Computed values

When the gas-phase dissociative ionization e⁻ + HfCpBr3 → HfBr3⁺ + Cp + 2 e⁻ is calculated with B2GP-PLYP-D3(BJ)//ωB97X-D3(BJ) (remark: not checked against measurements), the 0 K thermochemical threshold energy is 12.26 eV.
We ran transition-state theory on r²SCAN+rVV10 on Mo(CO)6 adsorbed on a full inhibitor layer of benzotriazole (bound by benzotriazole + NH2* → C6H4N3* + NH3; 3.4 per nm²) on a-Si$_3$N$_4$ with 4.3 NH$_2$/nm² and 4.3 NH/nm² (supercell area of 1.16 nm²) (remark: not checked against measurements; one patch of a glass that a learned potential made; the slab has a lower form; with estimated vibrations) and found that its k$_B$ T² d ln k$_{des}$/dT for molecular desorption at 250 °C is 0.53 eV, its log10 A (s⁻¹), molecular desorption, 250 °C is 16.4, its log10 of the molecular desorption rate constant in s⁻¹ at 150 °C is 10.1, its log10 of the molecular desorption rate constant in s⁻¹ at 250 °C is 11.3 and its log10 of the molecular desorption rate constant in s⁻¹ at 350 °C is 12.1.
We ran r²SCAN ΔSCF on an O atom (neighbours Ga at 1.87 Å (which has 4 O), In at 2.13 Å (5 O), Zn at 2.15 Å (5 O), In at 2.55 Å (6 O); 3.91 Å from the defect) at interstitial H (charge -1; as H on metal; nearest metals Zn at 1.6 Å, Zn at 1.8 Å, Ga at 3.0 Å, Zn at 3.4 Å and Zn at 3.4 Å) in InGaZnO$_4$ quenched into the amorphous state at 3 K ps⁻¹ (remark: not checked against measurements; a learned potential made the glass; usually not the lowest form at this charge; includes a lasting rearrangement of the glass; without the cell's charged background, about 0.2 eV higher per unit of positive charge) and found that its O 1s chemical shift in binding energy, referenced to the average of all O sites in the defect-free film is -0.17 eV.
When the gas-phase dissociative electron attachment e⁻ + Mg(tBu)Cl → Mg(tBu) + Cl⁻ is calculated with CCSD(T)//ωB97X-D3(BJ) (remark: not checked against measurements), the 0 K thermochemical threshold energy is 1.30 eV.
When the reaction Mo((CH3)3CN)2(N(CH3)2)2(NH2)* → Mo((CH3)3CN)2(N(CH3)2)2(NH)* + H* on Mo/N-terminated β-Mo2N(001) is calculated with r²SCAN+rVV10//rev-vdW-DF2 (remark: this method puts whole depositions too far uphill), the energy of reaction with all species adsorbed separately is 0.04 eV.
When a free-standing (011) film of 8 cation layers cut from monoclinic (P21/c) HfO2 (with 3 H2O taken up on each face per 37 Å² cell) is calculated with one-shot HSE06 on r²SCAN+rVV10 orbitals and geometries (remark: this method missed its lab check; sensitive to the arrangement of H; the k-mesh can miss a band edge), the mean bulk-based ionization potential (IP) of the top and bottom surfaces is 6.63 eV.
We ran HISS on Cl_i in a-In-Ga-Zn-O (In:Ga:Zn = 2:1:1) (position occupied in the -1 charge state by chloride, with Zn–Cl bond distances of 2.33 and 2.60 Å, ε$_F$ at the CBM, Cl chemical potential taken from ½Cl$_2$) (remark: a learned potential made the glass; not checked against measurements; one site in one model) and found that its E^f (q = -1) is -1.68 eV.
When AlH3(N(CH3)3) adsorbed on Al/Ni-terminated NiAl(110) precovered with 22.4 Ni per nm² (A = 0.94 nm²) is calculated with rev-vdW-DF2 (remark: a bond is so stretched that an adsorbate may be little more than its pieces; an adsorbed state may be short-lived; it may split as it lands), the shortest Al–Ni bond length between adsorbate and surface is 2.28 Å, the shortest H–Ni bond length between adsorbate and surface is 1.60 Å, the internal Al-N bond length of the adsorbate is 2.04 Å, the internal C-N bond length of the adsorbate is 1.49 Å and the longest aluminum-hydrogen bond length in the adsorbate is 1.79 Å.
We ran ωB97M-V//PBE0-D3(BJ) on the gas-phase reaction BH2F → BH + HF (remark: not checked against measurements; the saddle lies below the separated products) and found that its single-step enthalpy barrier at 298 K is 474.2 kJ mol⁻¹, its activation Gibbs energy ΔG‡ at 298 K and 1 bar for a single step is 470 kJ mol⁻¹, its activation Gibbs energy ΔG‡ at 500 K and 1 bar for a single step is 467 kJ mol⁻¹ and its activation Gibbs energy ΔG‡ at 700 K and 1 bar for a single step is 463 kJ mol⁻¹.
We ran transition-state theory on HSE06-D3(BJ)//r²SCAN+rVV10 on the reaction O-H* + MoO2Br2 → O-MoO2Br* + HBr on hydroxylated m-ZrO$_2$($\bar{1}$11) with 4.5 × 10¹⁴ bridging OH/cm² (at a gas pressure of 10 Pa, in a 1.33 nm² simulation cell) (remark: r2SCAN+rVV10 missed its lab check on sticking probabilities; with estimated vibrations) and found that its log10 of the backward rate constant (s⁻¹) at 250 °C is 10.6 and its log10 of the reaction probability per impingement at T = 250 °C is 0.0.
When the decomposition of adsorbed cyclo[CH(SiH$_3$)CHCHCHCH] to surface-bound cyclopentadienyl and SiH$_3$ on the silicon-terminated (10$\bar{1}$1) face of hexagonal MoSi$_2$ is calculated with RPBE//rev-vdW-DF2 (remark: the surface itself rearranges), the forward activation barrier from the adsorbed reactant is 1.90 eV and the transition-state energy referenced to the vapor-phase reactant is 1.69 eV.
When an ordered monolayer of the alkyne C20H38 (Si-H* + R-C≡CH → Si-CH=CHR*, R = octadecyl) on Si(100)-(2×1), with one H on each dimer atom (3.38 molecules per nm², 2 per cell) is calculated with optB88-vdW on rev-vdW-DF2 geometries (remark: this kind of calculation missed its lab check; such changes were mostly too negative), the coating-induced work function change Δφ from the vacuum level shift under flat-band conditions is -0.85 eV.
We ran scalar-relativistic Hartree-Fock on an isolated neutral Sb–I atom pair (lowest-energy state found, classical scattering from the repulsive branch, as a function of c.m. collision energy) (remark: not checked against measurements) and found that its diffusion cross-section Q⁽¹⁾ at E = 100 eV is 6.09 Å², its diffusion cross-section Q⁽¹⁾ at E = 300 eV is 3.83 Å², its diffusion cross-section Q⁽¹⁾ at E = 1000 eV is 2.17 Å² and its diffusion cross-section Q⁽¹⁾ at E = 3000 eV is 1.15 Å².
We ran ωB97M-V/SMD//B3LYP-D4 on aqueous-phase splitting by the HF$_2$⁻ ion of the Ga–N linkage in the [Ga(OH)$_3$–NH$_2$]⁻ cluster representing GaN at high pH (extra explicit waters: 3, etchant: 1 M, path: new group binds to the metal first) (remark: this method missed its lab check; the change with temperature is unreliable; continuum solvation is poor at so high a charge; the metal has fewer neighbors than in many solids, so may react far more easily than its film; the metal may hold too few waters; ωB97M-V's barriers on metals are below measured ones) and found that its free energy of activation ΔG$_{act}$ (80 °C, max. rise from reactants or any prior minimum) is 15.6 kJ mol⁻¹ and its log10(k$_{Eyring}$/s⁻¹) per bond at 80 °C with 1 mol/L etchant is 10.6.
We ran rev-vdW-DF2 on an ordered monolayer of the thiol C11H24S (R-SH → RS* + ½ H2, R = undecyl) on clean (100) facet of TiN (remark: not checked against measurements; a small difference, which magnifies errors) and found that its incremental reaction energy per added molecule (3.20 → 3.74 nm⁻², negative if exothermic) is -1.8 eV and its incremental reaction energy per added molecule (3.74 → 4.48 nm⁻², negative if exothermic) is -2.4 eV.
When gaseous Ru(MeCp)(dmpd) (name: (2,4-dimethylpentadienyl)(methylcyclopentadienyl)ruthenium) is calculated with binary-encounter-Bethe (BEB) theory on Hartree-Fock orbitals with an ωB97M-V threshold (remark: not checked against measurements; Hartree-Fock's electronic state may differ from DFT's), the Maxwellian-averaged ionization rate coefficient at an electron temperature of 2 eV is 1.8e-15 m³/s, the Maxwellian-averaged ionization rate coefficient at an electron temperature of 3 eV is 1e-14 m³/s, the Maxwellian-averaged ionization rate coefficient at an electron temperature of 5 eV is 5.5e-14 m³/s and the Maxwellian-averaged ionization rate coefficient at an electron temperature of 10 eV is 2.6e-13 m³/s.
We ran HSE06 on V_O in TaN(001)/a-HfO$_2$/TaN(001) with 4.8×10¹⁴ cm⁻² extra O (amorphous HfO$_2$ region, 3.8 Å away from the last atomic plane of the electrode at interface 2, bonded to 3×Hf, 8.0×10¹³ cm⁻²) (remark: one site in one model) and found that its number of electrons the electrode gains from the defect, from Bader analysis is 0.99 and its shortest Hf-Hf distance across the vacancy is 3.37 Å.
We ran PBEsol + Boltzmann transport with a constant mean free path on BaGaGe (space group P6$_3$/mmc) (after r2SCAN structural relaxation) (remark: the same calculation in r2SCAN missed its lab check; a component's sign depends on the scattering that is assumed) and found that its low-field ordinary Hall constant at 295 K for a field applied along the a direction (positive if hole-like) is -0.427 ×10⁻¹⁰ m³/C, its normal Hall coefficient at 295 K in a weak magnetic field parallel to c (negative for n-type conduction) is -6.55 ×10⁻¹⁰ m³/C and its directionally averaged low-field Hall coefficient R$_0$ at T = 295 K is -2.47 ×10⁻¹⁰ m³/C.
We ran r2SCAN on In-site-doped InAs (F-43m) with 5.6×10²⁰ Zn atoms per cm³ (3.12% of that sublattice) (neutral dopants in a periodic supercell, lattice constants fixed at the undoped r2SCAN+rVV10 values, without SOC) (remark: the same calculation in HSE06 missed its lab check) and found that its calculated band gap change of the undoped host at the same hole concentration in a jellium background is 0.010 eV, its increase in the absorption threshold energy on adding the same number of holes to the undoped host in jellium is 0.405 eV, its m*$_{opt}$ (undoped host + jellium, same hole concentration) is 0.476 m0 and its unscreened plasma energy of the undoped host at the same hole concentration with a jellium background is 1.27 eV.
When the reaction F(g) → F(surface) on F adsorbed on clean Mo(110), coverage 21.5 nm⁻² (cell area 0.84 nm²) is calculated with r²SCAN+rVV10 (remark: this method missed its lab check; a rebuilt layer, which a real surface needn't reach), the ΔE$_r$ averaged over coverage from 0 to this value is -4.71 eV.
When the vapor-phase ligand metathesis of SnCl$_4$ with BH$_3$ giving SnHCl$_3$ and BH$_2$Cl is calculated with CCSD(T)//ωB97X-D3(BJ) (remark: not checked against measurements; its basis overbinds saddles with such heavy atoms, so the barrier is probably too low), the activation enthalpy at 298 K relative to the separated reactants on the singlet surface is 5.4 kJ mol⁻¹.
When an O atom (bonded to 4 In; 2.47 Å from the defect) at interstitial H (charge +1; as a hydroxyl; nearest metals In at 2.7 Å, In at 2.8 Å, In at 2.8 Å, In at 3.0 Å and In at 3.0 Å) in a-InGaO (In:Ga = 3:1) is calculated with r2SCAN (remark: such values missed their lab check; a learned potential made the glass; includes a lasting rearrangement of the glass), the C_Q(¹⁷O) is 2.63 MHz and the electric field gradient asymmetry parameter is 0.52.
When the reaction N-H* + SiH3(NiPr2) → N-SiH3* + HNiPr2 (first ligand exchange) on α-cristobalite SiO$_2$(101) with a surface NH$_2$ density of 4.9 nm⁻² (simulation cell of area 1.63 nm²) is calculated with RPBE//r²SCAN+rVV10 (remark: not checked against measurements; the surface is metastable, as it has a lower form), the E(pre-reaction complex) − E(surface) − E(gas-phase reactant) is 0.49 eV, the final-state energy with the by-product desorbed, referenced to the isolated reactants is -0.30 eV, the reaction energy from isolated reactants to adsorbed products (before desorption) is 0.31 eV and the E$_{des}$ of the gas-phase product is -0.61 eV.
When one Ag atom on free-standing graphene with a six-atom hole (one ring) whose 6 rim atoms each carry one F (at the transition state for passing through) is calculated with r²SCAN+rVV10, the distance from the sheet's mid-plane is 0.04 Å, the atoms-in-molecules (AIM) charge on Ag is 0.75 e, the atomic moment of silver by Hirshfeld analysis is 0.00 μB, the total spin moment M$_{tot}$ is 0 μB, the nearest-neighbour Ag–C distance is 2.13 Å and the structural deformation energy of the sheet is 4.00 eV.